| Compound | Space group | System | Theory | Remark | Formation energy [eV] |
|---|---|---|---|---|---|
| hexagonal V4GeSiN2 | P-6m2 | neutral vanadium monovacancy (v_V) (site 2 of 2), 32-atom cell, from the pure elements | HSE06 | doubtful: it includes the strain energy of another functional's geometry | 1.00 |
| RhAuCu4 | F-43m | neutral Cu vacancy, 24-atom cell, from the pure elements | PBEsol | - | 0.59 |